Simulation summary

According to HSE06-D3(BJ)//r2SCAN+rVV10, the reaction H2(g) + Cl* → H* + HCl(g) (exchange with a surface group; the two bonds swap partners) at a surface Si atom on chlorine-terminated Si(001)-2×1 surface, in-plane strain +3.0% (positive = tensile) (cell cross-section 2.51 nm² parallel to the surface) (remark: not checked against measurements) has an adsorption energy of the reactant before it reacts (negative values mean binding) of -0.05 eV, a reaction energy with both reactants and products at infinite separation of 0.76 eV, a pre-desorption reaction energy, from separated reactants to adsorbed products of 0.59 eV and a ΔE_des of the gaseous product of 0.17 eV.